Computed values

According to HSE06, RuGe2Al6 (P-62m) has a formation energy of -0.26 eV per atom.
At the LDA level, chalcopyrite magnesium germanium diphosphide shows a formation energy of -0.31 eV per atom.
According to PET-OMat-S (machine-learned potential), rhombohedral HfCuPd3Zn (R3m) has a formation energy of -0.42 eV per atom.
According to mBEEF, orthorhombic Ba3CaTe4 (Cmmm) has a formation energy of -1.98 eV per atom.
At the AM05 level, tetragonal SrRhSn (P4/nmm) (remark: doubtful: it includes the strain energy of another functional's geometry) shows a formation energy of -0.59 eV per atom.
At the PET-OMAD-S (machine-learned potential) level, tetragonal In2Al2AsSb3 (P-4m2) shows a formation energy of -0.13 eV per atom.
According to MS-PBEl, orthorhombic Nb3Ru (Immm) has a formation energy of -0.22 eV per atom.
According to rev-vdW-DF2, trigonal Mo3SSe5 (P3m1) (remark: doubtful: it includes the strain energy of another functional's geometry) has a formation energy of -0.49 eV per atom.
At the r2SCAN+rVV10 level, monoclinic Pb5SeTe4 (C2/m) (remark: doubtful: it includes the strain energy of another functional's geometry) shows a formation energy of -0.54 eV per atom.
According to r2SCAN, triclinic LiAgMgSiSe3Te (P1) has a formation energy of -0.78 eV per atom.
At the PET-MAD-S 1.6 (machine-learned potential) level, hexagonal CsBeAs (P-6m2) shows a formation energy of -0.47 eV per atom.
According to PET-MAD-S 1.6 (machine-learned potential), monoclinic PbZn5S4Te2 (Cm) has a formation energy of -0.71 eV per atom.
According to HSE06, hexagonal MnMoN2 (P63/mmc) (remark: not the ground state) has a formation energy of -0.54 eV per atom.
According to SevenNet-l3i5 (machine-learned potential), cubic HfSe (F-43m) has a formation energy of -0.40 eV per atom.
At the r2SCAN level, Sb3Se2 (R-3m) shows a formation energy of -0.11 eV per atom.
At the r2SCAN level, hexagonal Ra2SrBr6 (P-62m) shows a formation energy of -2.60 eV per atom.
At the rev-vdW-DF2 level, tetragonal ScPt2Sn (I4/mmm) shows a formation energy of -0.80 eV per atom.
According to SevenNet-l3i5 (machine-learned potential), trigonal AgHgBiF6 (P3) has a formation energy of -1.82 eV per atom.
At the HSE06 level, trigonal Ta2W3CN4 (P3m1) shows a formation energy of -0.59 eV per atom.
According to PBEsol, trigonal Cu2Pt3 (P-3m1) has a formation energy of 0.17 eV per atom.
At the rVV10 level, trigonal Ca2VI6 (P-31m) shows a formation energy of -1.58 eV per atom.
At the PBEsol level, BeZnSi2Bi4 (I-4) shows a formation energy of 0.29 eV per atom.
At the SevenNet-0 (machine-learned potential) level, Hf2Ru6B (Fm-3m) shows a formation energy of -0.46 eV per atom.
According to PBEsol, monoclinic K3Bi3TeS2Se3 (Cm) has a formation energy of -0.76 eV per atom.
According to PBEsol, monoclinic SnGeSi2O8 (P2/m) has a formation energy of -2.21 eV per atom.
At the PBEsol level, rhombohedral La2TeS (R3m) shows a formation energy of -1.90 eV per atom.
According to mBEEF, tetragonal Li2PbGeS4 (I-42m) (remark: doubtful: it relaxed to a cell whose proportions differ from the given one's by over 8%) has a formation energy of -0.93 eV per atom.
According to AM05, tetragonal Co4Ni2Al5In (I4/mmm) (remark: doubtful: it includes the strain energy of another functional's geometry) has a formation energy of -0.49 eV per atom.
At the r2SCAN+rVV10 level, cubic V6AlZn (Pm-3) (remark: doubtful: it includes the strain energy of another functional's geometry) shows a formation energy of -0.07 eV per atom.
At the PBEsol level, LaMn2SbAs (Cmcm) shows a formation energy of -0.49 eV per atom.
At the MACE-MPA-0 (machine-learned potential) level, trigonal SrCaPd2Ga2 (P-3m1) shows a formation energy of -0.70 eV per atom.
According to PBEsol, trigonal Ca2GdO3 (P-3m1) (remark: not the ground state) has a formation energy of -2.99 eV per atom.